Au replacing Ga (Au<sub>Ga</sub>) in beta-Ga<sub>2</sub>O<sub>3</sub> [C2/m, No. 12] (charge +1, spin 1/2, on the Ga site with 6 O at a mean 2.00 Å, about C1 symmetry, nucleus: Ga with 4 O at 1.83 to 1.85 Å, 3.42 Å from the atom with the most spin) was studied in PBEsol on HSE06 geometries, where its ⁶⁹Ga quadrupolar coupling constant C<sub>Q</sub> equals 12.3 MHz and its Voronoi spin population of the atom equals 0.004 electrons.
A missing Ga atom complexed with Mn replacing Ga (v<sub>Ga</sub>–Mn<sub>Ga</sub>) in alpha-GaN (charge 0, spin 5/2, about Cs symmetry, nucleus: Ga with 4 N at 1.93 to 1.95 Å, 3.21 Å from the atom with the most spin, mean of 2 alike) was studied in DD-PBE0 on HSE06 geometries (remark: may be spin-contaminated), where its ⁶⁹Ga quadrupolar coupling constant C<sub>Q</sub> equals 3.39 MHz and its Voronoi spin population of the atom equals 0.012 electrons.